HSE06 on r²SCAN geometries run on a-InGaZnO4 (low density, 5.53 g/cc), In atom (neighbours O at 2.10, 2.11, 2.17 and 2.24 Å; nearest metal Ga at 2.99 Å; 1.77 Å from the defect) with the most spin in its sphere at an O vacancy (charge +1; the missing O was bonded to 3 In and 1 Ga; nearest metals In at 1.8 Å, Ga at 2.0 Å, In at 2.5 Å, In at 2.6 Å and Zn at 3.2 Å) (remark: a learned potential made the glass; this form is never the stable one in HSE06) finished: s contribution to the local spin moment in the PAW sphere = 0.073 electrons, on-site p spin magnetisation within the PAW radius = 0.066 electrons, d-orbital spin population in the atom's PAW sphere = 0.014 electrons